r²SCAN run on Sc5Ir6Zn (space group Immm) finished: ε′(633 nm) = -7.3, optical dielectric constant (imaginary part, 633 nm) = 15
r²SCAN run on YPd2Ag3 (space group P6/mmm) finished: ε′(633 nm) = -4.1, optical dielectric constant (imaginary part, 633 nm) = 8.9
r²SCAN run on SrIrAlSi2 (space group I-4m2) finished: ε′(633 nm) = 3.9, optical dielectric constant (imaginary part, 633 nm) = 20
r²SCAN run on Ti2PdC (space group P63/mmc) finished: ε′(633 nm) = 4.6, optical dielectric constant (imaginary part, 633 nm) = 14
r²SCAN run on Cu2ZnAsS4 (space group I-42m) finished: ε′(633 nm) = 10, optical dielectric constant (imaginary part, 633 nm) = 4.9
r²SCAN run on Rh5Ir (space group C2/m) finished: ε′(633 nm) = -38, optical dielectric constant (imaginary part, 633 nm) = 36
r²SCAN run on ScRh5 (space group Cmmm) finished: ε′(633 nm) = -17, optical dielectric constant (imaginary part, 633 nm) = 33
r²SCAN run on Sc6AlSn2 (space group P-62m) finished: ε′(633 nm) = -2.2, optical dielectric constant (imaginary part, 633 nm) = 18
r²SCAN run on TbAuIn (space group P-62m) finished: ε′(633 nm) = 2.3, optical dielectric constant (imaginary part, 633 nm) = 22
r²SCAN run on LaMgCuSi2 (space group I-4m2) finished: ε′(633 nm) = 7.3, optical dielectric constant (imaginary part, 633 nm) = 18
r²SCAN run on Sc8Ge3AsTe4 (space group R-3m) finished: ε′(633 nm) = 5.1, optical dielectric constant (imaginary part, 633 nm) = 15
r²SCAN run on Zr2TiPd (space group P4/mmm) finished: ε′(633 nm) = -7.2, optical dielectric constant (imaginary part, 633 nm) = 21
r²SCAN run on Ca2MgPd4Sb3 (space group P-4m2) finished: ε′(633 nm) = -5.0, optical dielectric constant (imaginary part, 633 nm) = 8.3
r²SCAN run on ScIrPtGa (space group Pmmm) finished: ε′(633 nm) = 4.5, optical dielectric constant (imaginary part, 633 nm) = 14
r²SCAN run on Ni10ZnP3 (space group P-3m1) finished: ε′(633 nm) = -4.1, optical dielectric constant (imaginary part, 633 nm) = 19
r²SCAN run on Pd8Ga (space group I4/mmm) finished: ε′(633 nm) = -11, optical dielectric constant (imaginary part, 633 nm) = 18
r²SCAN run on IrAl3 (space group P63/mmc) finished: ε′(633 nm) = 12, optical dielectric constant (imaginary part, 633 nm) = 9.0
r²SCAN run on NbRhB3 (space group Cmcm) finished: ε′(633 nm) = 4.1, optical dielectric constant (imaginary part, 633 nm) = 26
r²SCAN run on Na2MgPdH6 (space group P4/mmm) finished: ε′(633 nm) = -1.7, optical dielectric constant (imaginary part, 633 nm) = 0.96
r²SCAN run on LaPd4CuGa2 (space group R-3m) finished: ε′(633 nm) = -8.9, optical dielectric constant (imaginary part, 633 nm) = 12
r²SCAN run on PdSbAs2 (space group C2/m) finished: ε′(633 nm) = -7.1, optical dielectric constant (imaginary part, 633 nm) = 21
r²SCAN run on Cs2CdF5 (space group P4/mmm) finished: ε′(633 nm) = 2.5, optical dielectric constant (imaginary part, 633 nm) = 0.45
r²SCAN run on Ca2Pd3CuGe4 (space group P-4m2) finished: ε′(633 nm) = -12, optical dielectric constant (imaginary part, 633 nm) = 9.7
r²SCAN run on ZrCoCuIn (space group F-43m) finished: ε′(633 nm) = 4.2, optical dielectric constant (imaginary part, 633 nm) = 16